DFT results

Formula & Symmetry & System & Method & Remark & Result \\
\hline
tetragonal CoAg$_2$Cu$_2$(101) & I4/mmm & 8.1 Å slab & GAM & - & D(E) averaged from about 0.2 eV below to about 0.2 eV above E$_F$ 0.782 states/eV per atom; spin polarisation in the vicinity of the Fermi level -60.79 %; highest spin magnetic moment among all atomic sites 1.870 Bohr magnetons \\
Sc2InGaN4 & Pmmm & As substituting for N (next to 2 Ga and 4 Sc), 1 in 16 & optB88-vdW & doubtful: it includes the strain energy of another functional's geometry & substitution energy 4.50 eV \\
tetragonal MgYSc$_2$O & P4/mmm & Sc$_{i}$[0] defect, 30-atom cell, chemical potentials of the pure elements & LDA & doubtful: it includes the strain energy of another functional's geometry & E$_f$ 2.94 eV \\
zinc-blende ZnPo(110) & - & 11.1 Å slab & PET-MAD-S 1.6 (machine-learned potential) & - & surface energy per unit area 0.32 J/m^2 \\
tetragonal europium dicarbide (EuC$_2$) & I4/mmm & (100)-oriented surface, 3.8 Å slab & r²SCAN+SOC & - & D(E) averaged from about 0.2 eV below to about 0.2 eV above E$_F$ 2.159 states/eV per atom; highest spin magnetic moment among all atomic sites 6.448 Bohr magnetons; maximum on-site orbital magnetic moment (absolute value) 0.356 Bohr magnetons \\
Cd4Hg3S5Se2 & Cm & I substituting for Se (next to 3 Cd and 1 Hg), 1 in 6 & r2SCAN & - & lattice parameter along the a axis 7.367 Å; b-axis lattice constant 4.252 Å; unit cell dimension c 24.43 Å; average distance from the dopant site to its 4 nearest neighbors 3.049 Å; relative change in volume per atom 2.167 % \\
NiSe & P42/mnm & (100) surface, 9.6 Å film & LDA & - & theoretical electronic band gap 0.00 eV \\
tetragonal W$_2$Rh$_9$Zn & P4/mmm & - & r²SCAN+D3(BJ)-ATM & - & D(E) averaged from about 0.4 eV below to about 0.4 eV above E$_F$ 0.705 states/eV per atom \\
Y$_5$Te & - & (110)-oriented slab, about 13 Å thick, with lutetium in place of the outermost yttrium & HSE06 & - & D(E) averaged from about 0.2 eV below to about 0.2 eV above E$_F$ 0.991 states/eV per atom \\
triclinic MgMn$_2$P$_2$O$_8$F$_2$ & P$\bar{1}$ & - & PBEsol & - & highest spin magnetic moment among all atomic sites 3.329 Bohr magnetons \\
Cd6Se5Te & Pmm2 & neutral O interstitial, 24-atom cell, from the pure elements & HSE06 & doubtful: it includes the strain energy of another functional's geometry & E$_f$ 0.24 eV \\
tetragonal Rh$_5$Pt$_2$ & I4/mmm & - & PET-OMat-S (machine-learned potential) & - & E$_{form}$ -0.01 eV atom⁻¹ \\
trigonal ordered Hf$_{0.8}$Ti$_{0.2}$S$_{0.8}$Se$_{1.2}$ & P3m1 & V$_{Hf}$[0] defect (site 1 of 4), 45-atom cell, chemical potentials of the pure elements & rVV10 & - & E$_f$ 6.66 eV \\
Hf2MoPd & P4/mmm & (110) surface, 4.7 Å film & vdW-DF-cx & - & work function φ 3.90 eV \\
tetragonal Li$_2$HgSiSe$_4$(100) & I$\bar{4}$2m & 5.7 Å slab & LDA & doubtful: it includes the strain energy of another functional's geometry & surface energy per unit area 0.65 J/m^2 \\
monoclinic Cd$_3$S$_2$Se & Cc & - & PBEsol & - & theoretical electronic band gap 0.85 eV \\